Crystal, Space group, System, Theory, Mean nearest-neighbour (NN) spacing [angstrom], Mean Cd-site bond distance (CN = 6) [angstrom]
Cd4SnS2Se3, R-3m, on the lattice of Pb4SnS2Se3, r2SCAN meta-GGA, 3.006, 3.002